Simulation summary

1. beta-Si3N4 (space group P63/m), B on Si's site next to interstitial H, net spin 0 μB at charge 0 and 1 μB at charge -1, in a metastable form at charge -1: r2SCAN meta-GGA (remark: it has rearranged away from the named sites; one charge is never the lowest (negative U); one vibration describes it poorly; such values missed their lab check) S_HR in charge state 0, from the geometry of charge state -1 14, ħΩ (charge 0, 0/-1 configuration coordinate) 102 meV, ħΩ (charge -1, 0/-1 configuration coordinate) 111 meV, spectral width of the emission at T = 0 K (h⁺ capture, initial q = -1) 0.62 eV
2. alpha-quartz SiO2 (space group P3221), Pb substitutional on Si, net spin 1 μB at charge -1 and 0 μB at charge -2: DD-r2SCAN (remark: one vibration describes it poorly; such values missed their lab check) S_HR in charge state -1, from the geometry of charge state -2 99, ħΩ (charge -1, -1/-2 configuration coordinate) 19 meV, S_HR in charge state -2, from the geometry of charge state -1 47, ħΩ (charge -2, -1/-2 configuration coordinate) 36 meV, spectral width of the emission at T = 0 K (h⁺ capture, initial q = -2) 0.53 eV
3. monoclinic HfO2 (space group P21/c), Se substitutional on O, on the O site with 4 Hf neighbours at a mean 2.20 Å, net spin 0 μB at charge +6 and 1 μB at charge +5, in a metastable form at charge +6: HISS (remark: it has rearranged away from the named sites; one charge is never the lowest (negative U); an unsure charge correction; one vibration describes it poorly; such values missed their lab check) S_HR in charge state +6, from the geometry of charge state +5 88, ħΩ (charge +6, +6/+5 configuration coordinate) 24 meV, S_HR in charge state +5, from the geometry of charge state +6 160, ħΩ (charge +5, +6/+5 configuration coordinate) 19 meV